Simulation summary

According to PBEsol on HSE06 geometries, a C-vacancy complex (C_Ge–Va_Ge) in germanium (Ge) (at the measured lattice, charge -3, spin 1/2, about Cs symmetry, nucleus: Ge with 3 Ge at 2.50 to 2.51 Å, 4.12 Å from the atom with the most spin, mean of 2 alike) (remark: the isotropic part lacks core polarization) has an isotropic component of the germanium-73 hyperfine tensor of -11.4 MHz and a ⁷³Ge dipolar hyperfine constant T (A∥ = a_iso + 2T) of -0.61 MHz.